Simulation summary

Formula, System, Method, Remark, net Ru deposition per ALD cycle at 100 °C [atoms/nm²], net Ru deposition per ALD cycle at 200 °C [atoms/nm²], net Ru deposition per ALD cycle at 300 °C [atoms/nm²]
"three-step thermal ALD of Ru on the Ru(0001) surface with sequential Ru(CH2CHCHCH2)(CO)3, CH3CH2I and H2 exposures", "doses: 10 Pa for 2 s then 100 Pa for 10 s then 100 Pa for 10 s, with 5 s purges", a mean-field microkinetic model on rev-vdW-DF2 (worse than guessing on published processes), "this model missed its lab check; the precursor already loosens a ligand as it lands; the model has no sink for the precursor's carbon, so any that stays limits growth; no growth of Ru, with solid C favoured; that may be false, as this functional puts deposition too far uphill", 0.00, 0.00, 0.065